| compound | system | method | remark | core-level O 1s binding-energy shift (relative to its element's mean in the defect-free film) [eV] |
|---|---|---|---|---|
| amorphous InGaZnO4 of low density (5.24 g/cm³) | O atom (neighbours Ga at 1.89 Å (which has 4 O), Ga at 1.91 Å (5 O), Zn at 2.04 Å (4 O), In at 2.42 Å (5 O)), defect-free, quenched sample 2 | r²SCAN ΔSCF | not checked against measurements; a learned potential made the glass | 0.71 |